tetragonal RuRhPt6 [P4/mmm] was studied in r²SCAN, where its Fermi-level DOS including spin-orbit effects equals 1.31 per eV per atom and its spin-orbit-corrected cohesive energy E_coh equals 5.27 eV atom⁻¹.
orthorhombic BiTi8O7 [Cmmm] was studied in r²SCAN, where its net magnetic moment μ equals 0.06 μB/atom.
triclinic Cu2AuF6 [P-1] was studied in r²SCAN, where its formation energy equals -1.44 eV atom⁻¹.
orthorhombic Pd6Bi2Te [Immm] was studied in r²SCAN, where its Im ε_inter at ħω = 3 eV equals 14 and its Im ε_inter at ħω = 5 eV equals 6.0.